Calculated properties

binary-encounter-Bethe (BEB) theory on Hartree-Fock orbitals with an ωB97M-V threshold gives gaseous Ni(OH)2 (name: dihydroxonickel) (remark: not checked against measurements; Hartree-Fock's electronic state may differ from DFT's) a Maxwellian-averaged ionization rate coefficient at an electron temperature of 2 eV of 6.8e-17 m³/s, a Maxwellian-averaged ionization rate coefficient at an electron temperature of 3 eV of 7.2e-16 m³/s, a Maxwellian-averaged ionization rate coefficient at an electron temperature of 5 eV of 5.7e-15 m³/s and a Maxwellian-averaged ionization rate coefficient at an electron temperature of 10 eV of 3.5e-14 m³/s.
binary-encounter-Bethe (BEB) theory on Hartree-Fock orbitals with an ωB97M-V threshold predicts that gaseous GeCl2(NEt2) (name: dichloro(diethylamido)germanium) (remark: not checked against measurements; its ionization threshold is unsure) has a Maxwellian-averaged ionization rate coefficient at an electron temperature of 2 eV of 4.7e-16 m³/s, a Maxwellian-averaged ionization rate coefficient at an electron temperature of 3 eV of 3.8e-15 m³/s, a Maxwellian-averaged ionization rate coefficient at an electron temperature of 5 eV of 2.6e-14 m³/s and a Maxwellian-averaged ionization rate coefficient at an electron temperature of 10 eV of 1.4e-13 m³/s.
binary-encounter-Bethe (BEB) theory on Hartree-Fock orbitals with an ωB97M-V threshold gives gaseous AsMe2(iPr) (name: isopropyldimethylarsine) (remark: not checked against measurements) a Maxwellian-averaged ionization rate coefficient at an electron temperature of 2 eV of 6.3e-16 m³/s, a Maxwellian-averaged ionization rate coefficient at an electron temperature of 3 eV of 4.3e-15 m³/s, a Maxwellian-averaged ionization rate coefficient at an electron temperature of 5 eV of 2.6e-14 m³/s and a Maxwellian-averaged ionization rate coefficient at an electron temperature of 10 eV of 1.3e-13 m³/s.
binary-encounter-Bethe (BEB) theory on Hartree-Fock orbitals with an ωB97M-V threshold gives gaseous TiCpBr (name: bromo(cyclopentadienyl)titanium) (remark: not checked against measurements; Hartree-Fock's electronic state may differ from DFT's) a Maxwellian-averaged ionization rate coefficient at an electron temperature of 2 eV of 8.8e-16 m³/s, a Maxwellian-averaged ionization rate coefficient at an electron temperature of 3 eV of 5.7e-15 m³/s, a Maxwellian-averaged ionization rate coefficient at an electron temperature of 5 eV of 3.1e-14 m³/s and a Maxwellian-averaged ionization rate coefficient at an electron temperature of 10 eV of 1.4e-13 m³/s.
binary-encounter-Bethe (BEB) theory on Hartree-Fock orbitals with an ωB97M-V threshold gives gaseous PH3 (name: phosphine) (remark: not checked against measurements) a Maxwellian-averaged ionization rate coefficient at an electron temperature of 2 eV of 1.4e-16 m³/s, a Maxwellian-averaged ionization rate coefficient at an electron temperature of 3 eV of 1.2e-15 m³/s, a Maxwellian-averaged ionization rate coefficient at an electron temperature of 5 eV of 7.6e-15 m³/s and a Maxwellian-averaged ionization rate coefficient at an electron temperature of 10 eV of 3.8e-14 m³/s.
binary-encounter-Bethe (BEB) theory on Hartree-Fock orbitals with an ωB97M-V threshold predicts that gaseous CH2(SiMe3)2 (name: bis(trimethylsilyl)methane) (remark: not checked against measurements) has a Maxwellian-averaged ionization rate coefficient at an electron temperature of 2 eV of 4.4e-16 m³/s, a Maxwellian-averaged ionization rate coefficient at an electron temperature of 3 eV of 4.2e-15 m³/s, a Maxwellian-averaged ionization rate coefficient at an electron temperature of 5 eV of 3.1e-14 m³/s and a Maxwellian-averaged ionization rate coefficient at an electron temperature of 10 eV of 1.8e-13 m³/s.
binary-encounter-Bethe (BEB) theory on Hartree-Fock orbitals with an ωB97M-V threshold gives gaseous GeF3Cl (name: chlorotrifluorogermane) (remark: not checked against measurements) a Maxwellian-averaged ionization rate coefficient at an electron temperature of 2 eV of 3.4e-17 m³/s, a Maxwellian-averaged ionization rate coefficient at an electron temperature of 3 eV of 4.7e-16 m³/s, a Maxwellian-averaged ionization rate coefficient at an electron temperature of 5 eV of 4.8e-15 m³/s and a Maxwellian-averaged ionization rate coefficient at an electron temperature of 10 eV of 3.5e-14 m³/s.
binary-encounter-Bethe (BEB) theory on Hartree-Fock orbitals with an ωB97M-V threshold gives gaseous Al(iPr) (name: isopropylaluminium) (remark: not checked against measurements) a Maxwellian-averaged ionization rate coefficient at an electron temperature of 2 eV of 1.2e-15 m³/s, a Maxwellian-averaged ionization rate coefficient at an electron temperature of 3 eV of 5.8e-15 m³/s, a Maxwellian-averaged ionization rate coefficient at an electron temperature of 5 eV of 2.6e-14 m³/s and a Maxwellian-averaged ionization rate coefficient at an electron temperature of 10 eV of 1.1e-13 m³/s.
binary-encounter-Bethe (BEB) theory on Hartree-Fock orbitals with an ωB97M-V threshold predicts that gaseous Si(SiCl3) (name: (trichlorosilyl)silicon) (remark: not checked against measurements) has a Maxwellian-averaged ionization rate coefficient at an electron temperature of 2 eV of 7.7e-16 m³/s, a Maxwellian-averaged ionization rate coefficient at an electron temperature of 3 eV of 4.8e-15 m³/s, a Maxwellian-averaged ionization rate coefficient at an electron temperature of 5 eV of 2.6e-14 m³/s and a Maxwellian-averaged ionization rate coefficient at an electron temperature of 10 eV of 1.2e-13 m³/s.
binary-encounter-Bethe (BEB) theory on Hartree-Fock orbitals with an ωB97M-V threshold gives gaseous AlMe2(CF3) (name: dimethyl(trifluoromethyl)aluminium) (remark: not checked against measurements) a Maxwellian-averaged ionization rate coefficient at an electron temperature of 2 eV of 1.4e-16 m³/s, a Maxwellian-averaged ionization rate coefficient at an electron temperature of 3 eV of 1.4e-15 m³/s, a Maxwellian-averaged ionization rate coefficient at an electron temperature of 5 eV of 1.1e-14 m³/s and a Maxwellian-averaged ionization rate coefficient at an electron temperature of 10 eV of 6.9e-14 m³/s.
binary-encounter-Bethe (BEB) theory on Hartree-Fock orbitals with an ωB97M-V threshold gives gaseous NF2Br (name: bromodifluoroamine) (remark: not checked against measurements) a Maxwellian-averaged ionization rate coefficient at an electron temperature of 2 eV of 8.2e-17 m³/s, a Maxwellian-averaged ionization rate coefficient at an electron temperature of 3 eV of 8.4e-16 m³/s, a Maxwellian-averaged ionization rate coefficient at an electron temperature of 5 eV of 6.4e-15 m³/s and a Maxwellian-averaged ionization rate coefficient at an electron temperature of 10 eV of 3.8e-14 m³/s.
binary-encounter-Bethe (BEB) theory on Hartree-Fock orbitals with an ωB97M-V threshold gives gaseous SiO (name: silicon monoxide) (remark: not checked against measurements) a Maxwellian-averaged ionization rate coefficient at an electron temperature of 2 eV of 7.7e-17 m³/s, a Maxwellian-averaged ionization rate coefficient at an electron temperature of 3 eV of 7.8e-16 m³/s, a Maxwellian-averaged ionization rate coefficient at an electron temperature of 5 eV of 5.7e-15 m³/s and a Maxwellian-averaged ionization rate coefficient at an electron temperature of 10 eV of 3.1e-14 m³/s.
binary-encounter-Bethe (BEB) theory on Hartree-Fock orbitals with an ωB97M-V threshold gives gaseous MoCl4(OtBu) (name: (tert-butoxo)tetrachloromolybdenum) (remark: not checked against measurements; its ionization threshold is unsure; Hartree-Fock's electronic state may differ from DFT's) a Maxwellian-averaged ionization rate coefficient at an electron temperature of 2 eV of 4.1e-16 m³/s, a Maxwellian-averaged ionization rate coefficient at an electron temperature of 3 eV of 3.9e-15 m³/s, a Maxwellian-averaged ionization rate coefficient at an electron temperature of 5 eV of 2.9e-14 m³/s and a Maxwellian-averaged ionization rate coefficient at an electron temperature of 10 eV of 1.7e-13 m³/s.
binary-encounter-Bethe (BEB) theory on Hartree-Fock orbitals with an ωB97M-V threshold predicts that gaseous Si(nBu)Cl2 (name: butyldichlorosilicon) (remark: not checked against measurements) has a Maxwellian-averaged ionization rate coefficient at an electron temperature of 2 eV of 4.6e-16 m³/s, a Maxwellian-averaged ionization rate coefficient at an electron temperature of 3 eV of 3.5e-15 m³/s, a Maxwellian-averaged ionization rate coefficient at an electron temperature of 5 eV of 2.4e-14 m³/s and a Maxwellian-averaged ionization rate coefficient at an electron temperature of 10 eV of 1.3e-13 m³/s.
binary-encounter-Bethe (BEB) theory on Hartree-Fock orbitals with an ωB97M-V threshold predicts that gaseous AsH2(iPr) (name: isopropylarsine) (remark: not checked against measurements) has a Maxwellian-averaged ionization rate coefficient at an electron temperature of 2 eV of 3.8e-16 m³/s, a Maxwellian-averaged ionization rate coefficient at an electron temperature of 3 eV of 2.9e-15 m³/s, a Maxwellian-averaged ionization rate coefficient at an electron temperature of 5 eV of 1.8e-14 m³/s and a Maxwellian-averaged ionization rate coefficient at an electron temperature of 10 eV of 9.2e-14 m³/s.
binary-encounter-Bethe (BEB) theory on Hartree-Fock orbitals with an ωB97M-V threshold predicts that gaseous BHBr (name: bromohydridoboron) (remark: not checked against measurements) has a Maxwellian-averaged ionization rate coefficient at an electron temperature of 2 eV of 2.8e-16 m³/s, a Maxwellian-averaged ionization rate coefficient at an electron temperature of 3 eV of 1.9e-15 m³/s, a Maxwellian-averaged ionization rate coefficient at an electron temperature of 5 eV of 1.1e-14 m³/s and a Maxwellian-averaged ionization rate coefficient at an electron temperature of 10 eV of 5.1e-14 m³/s.